{"formula": "Sn3TeS2", "sg": "Immm", "xc": "r2SCAN+rVV10", "imaginary part of the interband dielectric function at 0.5 eV": 18, "imaginary part of the interband dielectric function at 0.75 eV": 15, "imaginary part of the interband dielectric function at 1 eV": 27, "imaginary part of the interband dielectric function at 1.25 eV": 30, "imaginary part of the interband dielectric function at 1.5 eV": 33, "imaginary part of the interband dielectric function at 2 eV": 36}
{"formula": "CaRh4Sn2Y", "sg": "No. 187", "xc": "r2SCAN meta-GGA", "imaginary part of the interband dielectric function at 3 eV": 9.7, "imaginary part of the interband dielectric function at 5 eV": 7.6}
{"formula": "In6LaSc", "sg": "No. 123", "xc": "r2SCAN meta-GGA", "imaginary part of the interband dielectric function at 3 eV": 9.4, "imaginary part of the interband dielectric function at 5 eV": 7.4}
{"formula": "AsP2Sc6Te3", "sg": "No. 12", "xc": "r2SCAN meta-GGA", "imaginary part of the interband dielectric function at 3 eV": 9.2, "imaginary part of the interband dielectric function at 5 eV": 9.0}
{"formula": "Y3ScNi8", "sg": "R3m", "xc": "r2SCAN meta-GGA", "imaginary part of the interband dielectric function at 3 eV": 12, "imaginary part of the interband dielectric function at 5 eV": 7.5}
{"formula": "Ge3Pd9Sr", "sg": "No. 12", "xc": "r2SCAN meta-GGA", "imaginary part of the interband dielectric function at 3 eV": 10, "imaginary part of the interband dielectric function at 5 eV": 5.5}
{"formula": "C3N3Sn2Ti8", "sg": "No. 164", "xc": "r2SCAN meta-GGA", "imaginary part of the interband dielectric function at 0.5 eV": 64, "imaginary part of the interband dielectric function at 0.75 eV": 47, "imaginary part of the interband dielectric function at 1 eV": 41, "imaginary part of the interband dielectric function at 1.25 eV": 32, "imaginary part of the interband dielectric function at 1.5 eV": 30, "imaginary part of the interband dielectric function at 2 eV": 25}
{"formula": "Ca3Rh2", "sg": "No. 148", "xc": "r2SCAN meta-GGA", "imaginary part of the interband dielectric function at 3 eV": 11, "imaginary part of the interband dielectric function at 5 eV": 3.3}
{"formula": "Y2PtAu", "sg": "P21/m", "xc": "r2SCAN meta-GGA", "imaginary part of the interband dielectric function at 0.5 eV": 55, "imaginary part of the interband dielectric function at 0.75 eV": 55, "imaginary part of the interband dielectric function at 1 eV": 37, "imaginary part of the interband dielectric function at 1.25 eV": 27, "imaginary part of the interband dielectric function at 1.5 eV": 18, "imaginary part of the interband dielectric function at 2 eV": 9.4}
{"formula": "B2Ir5Mg2P", "sg": "No. 127", "xc": "r2SCAN meta-GGA", "imaginary part of the interband dielectric function at 3 eV": 16, "imaginary part of the interband dielectric function at 5 eV": 9.3}
{"formula": "Nb2PTi", "sg": "No. 63", "xc": "r2SCAN meta-GGA", "imaginary part of the interband dielectric function at 0.5 eV": 41, "imaginary part of the interband dielectric function at 0.75 eV": 44, "imaginary part of the interband dielectric function at 1 eV": 37, "imaginary part of the interband dielectric function at 1.25 eV": 34, "imaginary part of the interband dielectric function at 1.5 eV": 32, "imaginary part of the interband dielectric function at 2 eV": 25}
{"formula": "CuInSc2", "sg": "No. 225", "xc": "r2SCAN meta-GGA", "imaginary part of the interband dielectric function at 3 eV": 9.8, "imaginary part of the interband dielectric function at 5 eV": 7.8}
{"formula": "HfTiIn2", "sg": "P4/mmm", "xc": "r2SCAN meta-GGA", "imaginary part of the interband dielectric function at 0.5 eV": 46, "imaginary part of the interband dielectric function at 0.75 eV": 33, "imaginary part of the interband dielectric function at 1 eV": 31, "imaginary part of the interband dielectric function at 1.25 eV": 25, "imaginary part of the interband dielectric function at 1.5 eV": 21, "imaginary part of the interband dielectric function at 2 eV": 16}
{"formula": "Zr2Co5B4", "sg": "Fmmm", "xc": "r2SCAN meta-GGA", "imaginary part of the interband dielectric function at 0.5 eV": 46, "imaginary part of the interband dielectric function at 0.75 eV": 32, "imaginary part of the interband dielectric function at 1 eV": 37, "imaginary part of the interband dielectric function at 1.25 eV": 34, "imaginary part of the interband dielectric function at 1.5 eV": 27, "imaginary part of the interband dielectric function at 2 eV": 22}
{"formula": "Ru2Ta3V", "sg": "No. 65", "xc": "r2SCAN meta-GGA", "imaginary part of the interband dielectric function at 0.5 eV": 74, "imaginary part of the interband dielectric function at 0.75 eV": 56, "imaginary part of the interband dielectric function at 1 eV": 51, "imaginary part of the interband dielectric function at 1.25 eV": 46, "imaginary part of the interband dielectric function at 1.5 eV": 43, "imaginary part of the interband dielectric function at 2 eV": 33}
{"formula": "AlAuSc2", "sg": "No. 123", "xc": "r2SCAN meta-GGA", "imaginary part of the interband dielectric function at 0.5 eV": 30, "imaginary part of the interband dielectric function at 0.75 eV": 26, "imaginary part of the interband dielectric function at 1 eV": 30, "imaginary part of the interband dielectric function at 1.25 eV": 24, "imaginary part of the interband dielectric function at 1.5 eV": 23, "imaginary part of the interband dielectric function at 2 eV": 18}
{"formula": "VNiB", "sg": "Cmcm", "xc": "r2SCAN meta-GGA", "imaginary part of the interband dielectric function at 3 eV": 19, "imaginary part of the interband dielectric function at 5 eV": 8.8}
{"formula": "AgErMg", "sg": "No. 189", "xc": "r2SCAN meta-GGA", "imaginary part of the interband dielectric function at 3 eV": 6.8, "imaginary part of the interband dielectric function at 5 eV": 5.3}
{"formula": "AgAu2Sn2", "sg": "No. 71", "xc": "r2SCAN meta-GGA", "imaginary part of the interband dielectric function at 0.5 eV": 78, "imaginary part of the interband dielectric function at 0.75 eV": 51, "imaginary part of the interband dielectric function at 1 eV": 50, "imaginary part of the interband dielectric function at 1.25 eV": 46, "imaginary part of the interband dielectric function at 1.5 eV": 27, "imaginary part of the interband dielectric function at 2 eV": 14}
{"formula": "Co4Ge6Y", "sg": "No. 121", "xc": "r2SCAN meta-GGA", "imaginary part of the interband dielectric function at 0.5 eV": 32, "imaginary part of the interband dielectric function at 0.75 eV": 19, "imaginary part of the interband dielectric function at 1 eV": 8.4, "imaginary part of the interband dielectric function at 1.25 eV": 7.4, "imaginary part of the interband dielectric function at 1.5 eV": 13, "imaginary part of the interband dielectric function at 2 eV": 22}
{"formula": "Mn2CoZn", "sg": "P4mm", "xc": "r2SCAN meta-GGA", "imaginary part of the interband dielectric function at 3 eV": 22, "imaginary part of the interband dielectric function at 5 eV": 7.9}
{"formula": "CoNbZn", "sg": "No. 189", "xc": "r2SCAN meta-GGA", "imaginary part of the interband dielectric function at 0.5 eV": 66, "imaginary part of the interband dielectric function at 0.75 eV": 45, "imaginary part of the interband dielectric function at 1 eV": 36, "imaginary part of the interband dielectric function at 1.25 eV": 32, "imaginary part of the interband dielectric function at 1.5 eV": 31, "imaginary part of the interband dielectric function at 2 eV": 34}
{"formula": "SrIr3Si2", "sg": "P6/mmm", "xc": "r2SCAN meta-GGA", "imaginary part of the interband dielectric function at 3 eV": 7.3, "imaginary part of the interband dielectric function at 5 eV": 4.9}
{"formula": "MgTaRuRh", "sg": "F-43m", "xc": "r2SCAN meta-GGA", "imaginary part of the interband dielectric function at 0.5 eV": 56, "imaginary part of the interband dielectric function at 0.75 eV": 47, "imaginary part of the interband dielectric function at 1 eV": 39, "imaginary part of the interband dielectric function at 1.25 eV": 34, "imaginary part of the interband dielectric function at 1.5 eV": 31, "imaginary part of the interband dielectric function at 2 eV": 20}